DFT results

Task: estimate the r2SCAN+rVV10 result for GeLiSbSe3 (P3m1).
Answer: smallest principal effective mass of holes 0.59 m₀, largest principal effective mass of holes 0.60 m₀, depth of the highest opposite-spin valence state below the valence band maximum 0.00 eV and energy separation between the highest and second-highest valence bands at the VBM k-point 1.59 eV

Q: What does r2SCAN+rVV10 give for Tl2TeS4 (P21/c)?
A: The smallest principal effective mass of holes is 0.74 m₀, the largest principal effective mass of holes is 3.90 m₀, the depth of the highest opposite-spin valence state below the valence band maximum is 0.00 eV and the energy separation between the highest and second-highest valence bands at the VBM k-point is 0.08 eV.

Q: What does r2SCAN+U+rVV10 give for Li2NiO3 (C2/m)?
A: The smallest principal effective mass of holes is 1.56 m₀, the largest principal effective mass of holes is 6.32 m₀, the depth of the highest opposite-spin valence state below the valence band maximum is 0.00 eV and the energy separation between the highest and second-highest valence bands at the VBM k-point is 0.21 eV.